MnFeCo4Ga2 (R3m), R3m site ordering, fraction of unlike pairs = 50% / PBEsol+DMFT / calculated VBM–CBM gap: 0.0 eV
LaTlInYSe4 (P2/m), on the lattice of LaTlInBiSe4 / TM / calculated minimum direct band gap: 1.089 eV
TaRh3Co3Al (Amm2) / DFT-HSE06 / V/N: 13 Å^3/atom
WMoP2Sb2 (Cm), biaxial ε∥ = +2.4%, (001) plane / DFT-r2SCAN / distance from W to its farthest first-shell neighbor: 2.872 Å / strain component in the direction normal to (001): -1.659 %
Pd2Si (P-62m) / TM / electronic density of states near the Fermi level (within about 0.2 eV): 0.212 states/eV per atom
Hf3ZrO8 (R-3m), at 10 GPa / DFT-r2SCAN / mh* (harmonic average over directions): 0.707 m_0
Hf6C2B (P-31c) / DFT-r2SCAN / crystallographic density Dx: 12.11 g/cc / average nearest-neighbor distance: 2.279 Å / cell length a: 5.730 Å / cell length c: 10.66 Å
Ti2W5 (C2/m), +1.6% uniaxial strain along [010] / DFT-r2SCAN / cell length a: 9.987 Å / unit-cell parameter b: 3.224 Å / cell length c: 7.065 Å / crystallographic density Dx: 14.96 g/cc / average nearest-neighbor distance: 2.719 Å / shortest Ti–X distance (X in the first shell): 2.751 Å
SrCuInS3 (Cmcm) / DFT-r2SCAN / formation enthalpy: -1.2 eV atom⁻¹
TlSe-type InGaTe2, uniaxial [100] strain of +1% / DFT-HSE06 / calculated VBM–CBM gap: 0.2 eV
famatinite-type Cu3AsSe4, under +3.6% shear between [100] and [001] / DFT-HSE06 / calculated VBM–CBM gap: 0.0 eV [measured: unstrained Cu3AsSe4 (I-42m): band gap 0.88 eV (298 K)]
MgCu2Ga (I-4m2) / rVV10 (remark: doubtful: it includes the strain energy of another functional's geometry) / formation enthalpy: -0.1 eV atom⁻¹
OsAsP (P2/m) / SCAN+rVV10 / V/N: 16 Å^3/atom
SnSSe (Ima2) / r2SCAN+D3(BJ) (remark: doubtful) / mh* (harmonic average over directions): 0.746 m_0
V2Fe3Ni4 (C2/m) / mBEEF (remark: doubtful) / total magnetic moment per atom: 0.7 μ_B/atom
Zr2CoGe (P21/m), biaxial ε∥ = +0.5%, (010) plane / DFT-r2SCAN / V/N: 18 Å^3/atom